Calculated properties

[r²SCAN+rVV10] Tl3La2BiS6 (C2/m): elastic stiffness C11 = 84.0 GPa, elastic stiffness C12 = 28.9 GPa, elastic stiffness C13 = 33.6 GPa, elastic stiffness C22 = 84.2 GPa, elastic stiffness C23 = 33.6 GPa, elastic stiffness C33 = 64.9 GPa
[r²SCAN+rVV10] KYbSe2 (R-3m): shear modulus μ = 22.9 GPa, Young's modulus E = 57.6 GPa, Poisson ratio = 0.26, density ρ = 5.48 g/cm3, inverse volume compressibility = 39.6 GPa, A^U = 1.0
[r²SCAN] trigonal intermetallic VFeRu (#164): total magnetic moment per atom = 0.94 μB/atom
[r²SCAN] Ru2CrAl (P4/mmm): absorption cross section per particle volume (C_abs/V) for a small sphere immersed in water, 400 to 700 nm = 8.7 μm²/μm³, absorption cross section per particle volume (C_abs/V) for a small sphere immersed in water, 700 to 1350 nm = 2.8 μm²/μm³
[r²SCAN] Fe3Sn2S2 (R-3m): real permittivity ε′ at 633 nm = 2.1, ε″(633 nm) = 20
[r²SCAN] orthorhombic intermetallic Ca3Ni (#62): bulk modulus = 23 GPa
[r²SCAN] cubic intermetallic Tb3Ni6Ga2 (#229): density of states at the Fermi energy = 0.69 per eV per atom
[r²SCAN] orthorhombic nickel aluminum boride (Ni9AlB8) (#63): mean atoms-in-molecules (AIM) basin volume for Ni = 10.1 Å³, mean atoms-in-molecules (AIM) basin volume for Al = 6.8 Å³, mean atoms-in-molecules (AIM) basin volume for B = 6.8 Å³
[r²SCAN] trigonal intermetallic Mg2Pd3Ga (#164): E_form = -0.72 eV per atom
[r²SCAN+rVV10] orthorhombic thulium aluminum sulfide (TmAlS3) (#40): m_h* along b = 0.91 m0, m_h* along a = 2.7 m0, c-axis hole effective mass = 5.0 m0
[r²SCAN] monoclinic intermetallic Sc4CoAu (#15): per-atom electron population of the occupied Sc(3d) states = 1.9, barycentre of the filled part of the Sc 3d band referenced to the Fermi energy = -1.45 eV, per-atom electron population of the occupied Co(3d) states = 8.0, barycentre of the filled part of the Co 3d band referenced to the Fermi energy = -1.92 eV, per-atom electron population of the occupied Au(5d) states = 9.5, barycentre of the filled part of the Au 5d band referenced to the Fermi energy = -5.17 eV
[r²SCAN] MnRhP (Pnma): mean atoms-in-molecules (AIM) basin volume for Mn = 10.5 Å³, mean atoms-in-molecules (AIM) basin volume for Rh = 15.2 Å³, mean atoms-in-molecules (AIM) basin volume for P = 14.4 Å³